| Formula | System | Theory | Remark | Oxygen 1s ionisation energy referred to the adsorbate-free surface's vacuum level after calibration against a single measured line [eV] | O 1s relative binding energy (substrate line set to zero) [eV] |
|---|---|---|---|---|---|
| CH₃-terminated amorphous SiO₂ (4.1 Si-CH₃ nm⁻²) | surface O atom (bonded to 2 Si, and to Al of the adsorbate; 1.5 Å below the adsorbate-free surface's top heavy atom) beside intact adsorbed AlMe2Cl, coverage = 0.69/nm2 | PBEsol ΔSCF on r2SCAN+rVV10 geometries | its lab check passed, but had no case like this; one small patch, and a learned potential made the glass | 537.97 | 0.67 |